Calculated properties

[rMS-RPBEl] MgLa2N2 [I4/mmm], Cd substituting for Mg, 1 in 5: density of states N(E) averaged over approximately EF ± 0.4 eV = 0.328 states/eV per atom
[r2SCAN] FePd3Cu [C2/m]: density of states N(E) averaged over approximately EF ± 0.4 eV = 0.640 states/eV per atom, spin polarization near EF = -37.91 %, maximum local spin moment = 3.227 Bohr magnetons
[PBEsol] K3Ta2PbO9 [P-3m1], neutral O monovacancy (next to 1 Pb and 1 Ta), 30 atoms/cell: density of states N(E) averaged over approximately EF ± 0.4 eV = 0.006 states/eV per atom
[HSE06] Ta4FeZn [P4/mcc], neutral Fe monovacancy, 24 atoms/cell: density of states N(E) averaged over approximately EF ± 0.4 eV = 0.747 states/eV per atom
[vdW-DF-cx] ScHfZr2 [P4/mmm], neutral Sc monovacancy, 32 atoms/cell: density of states N(E) averaged over approximately EF ± 0.4 eV = 1.451 states/eV per atom
[PBEsol] Cr3Si-type Mo3Pt, Mn substitutional on Mo, 1 of 24 replaced: density of states N(E) averaged over approximately EF ± 0.4 eV = 0.981 states/eV per atom, spin polarization near EF = -2.69 %, total magnetization of the cell = 1.713 Bohr magnetons, maximum local spin moment = 2.218 Bohr magnetons
[HSE06] Ti2FeIn [P-1]: density of states N(E) averaged over approximately EF ± 0.4 eV = 0.454 states/eV per atom
[GFN1-xTB (tight binding)] Ti3NiS6 [P-31c], Sn substituting for Ni, 1 in 4: density of states N(E) averaged over approximately EF ± 0.4 eV = 2.030 states/eV per atom
[OFR2] MgPtAl5 [P4/mmm], neutral Mg antisite on the Pt site, 28 atoms/cell: density of states N(E) averaged over approximately EF ± 0.4 eV = 0.345 states/eV per atom
[r2SCAN] Pd7PtGe4Si4 [Cm], dopants on nearby sites: density of states N(E) averaged over approximately EF ± 0.4 eV = 0.248 states/eV per atom, pair association energy (negative favors association) = -0.065 eV
[r2SCAN+rVV10] Al2C [P-3m1], Cd substitutional on Al, 1 of 18 replaced: density of states N(E) averaged over approximately EF ± 0.4 eV = 0.170 states/eV per atom
[TASK] Ba2MgAu4Zn3 [P-4m2]: density of states N(E) averaged over approximately EF ± 0.4 eV = 0.442 states/eV per atom
[HSE12s] rock-salt InAs [Fm-3m], neutral As vacancy, 32-atom cell: density of states N(E) averaged over approximately EF ± 0.4 eV = 0.379 states/eV per atom
[r2SCAN] Cu3Zn [C2/m], neutral Cu antisite on the Zn site, 32 atoms/cell: density of states N(E) averaged over approximately EF ± 0.4 eV = 0.261 states/eV per atom
[r2SCAN] RuCo2PtAl4 [Cmmm], neutral Al antisite on the Ru site, 32 atoms/cell: density of states N(E) averaged over approximately EF ± 0.4 eV = 0.262 states/eV per atom, spin polarization near EF = 29.25 %, total magnetization of the cell = 4.242 Bohr magnetons, maximum local spin moment = 0.772 Bohr magnetons
[HSE06] CaAg4P2 [Cmmm]: density of states N(E) averaged over approximately EF ± 0.4 eV = 0.201 states/eV per atom, isotropic shear modulus μ (Hill approximation) = 28.45 GPa, VRH-averaged elastic modulus E = 76.40 GPa, VRH Poisson's ratio = 0.343
[r2SCAN+rVV10] NiGeP3 [Cc], neutral B at an interstitial site, 30 atoms/cell: density of states N(E) averaged over approximately EF ± 0.4 eV = 0.302 states/eV per atom
[r2SCAN] Ni3Sn-type Ti3In, Ge substitutional on Ti, 1 of 18 replaced: density of states N(E) averaged over approximately EF ± 0.4 eV = 1.107 states/eV per atom
[r2SCAN+D3(BJ)] Ba2Pd6CuP [R-3m]: density of states N(E) averaged over approximately EF ± 0.4 eV = 0.368 states/eV per atom
[SG4] AuCu2GeTe4 [I-42m], neutral Cu monovacancy, 32 atoms/cell: density of states N(E) averaged over approximately EF ± 0.4 eV = 0.503 states/eV per atom
[revTPSS] Y3GaN [Pm-3m], neutral Ga vacancy, 40-atom cell: density of states N(E) averaged over approximately EF ± 0.4 eV = 0.582 states/eV per atom
[HSE12] YRu4P2 [P42/mnm], Os substitutional on Ru, 1 of 16 replaced: density of states N(E) averaged over approximately EF ± 0.4 eV = 0.444 states/eV per atom
[r2SCAN] Cu6ZnGa [P-6m2], Au substitutional on Cu (site 1 of 2), 1 of 18 replaced: density of states N(E) averaged over approximately EF ± 0.4 eV = 0.280 states/eV per atom
[r2SCAN] SnPt3SSe7 [P3m1], neutral Pt vacancy (site 3 of 3), 48-atom cell: density of states N(E) averaged over approximately EF ± 0.4 eV = 0.273 states/eV per atom
[HSE06] CoAl5 [I4/mcm], Mn substitutional on Co, 1 of 4 replaced: density of states N(E) averaged over approximately EF ± 0.4 eV = 0.289 states/eV per atom, spin polarization near EF = -14.93 %, total magnetization of the cell = 2.312 Bohr magnetons, maximum local spin moment = 2.679 Bohr magnetons
[vdW-DF-cx] LaZr4Se8 [R-3m], S substitutional on Se (3-fold site), 1 of 16 replaced: density of states N(E) averaged over approximately EF ± 0.4 eV = 0.436 states/eV per atom
[PBEsol] Sc4Ga3Ge [Pmm2], neutral Sc monovacancy (next to 6 Ga and 1 Ge), 32 atoms/cell: density of states N(E) averaged over approximately EF ± 0.4 eV = 0.748 states/eV per atom
[r2SCAN] Si5C [P2/m], neutral C vacancy, 24-atom cell: density of states N(E) averaged over approximately EF ± 0.4 eV = 0.177 states/eV per atom
[r2SCAN] CuTiGe [P63mc], neutral Cu monovacancy, 36 atoms/cell: density of states N(E) averaged over approximately EF ± 0.4 eV = 0.460 states/eV per atom
[HSE06] YNi3Si3 [I4/mmm], Cu substitutional on Ni (5-fold site), 1 of 12 replaced: density of states N(E) averaged over approximately EF ± 0.4 eV = 0.280 states/eV per atom
[PBEsol] TiNbCo2Cu [Pmc21]: density of states N(E) averaged over approximately EF ± 0.4 eV = 0.863 states/eV per atom, isotropic shear modulus μ (Hill approximation) = 66.23 GPa, VRH-averaged elastic modulus E = 178.1 GPa, maximum phonon frequency at Γ (simulation cell) = 306.8 cm-1, VRH Poisson's ratio = 0.345, longitudinal sound speed in the polycrystalline material = 5.874 km/s
[SG4] Sr2NiCuAs2 [P-6m2], neutral C at an interstitial site, 24 atoms/cell (remark: doubtful): density of states N(E) averaged over approximately EF ± 0.4 eV = 0.361 states/eV per atom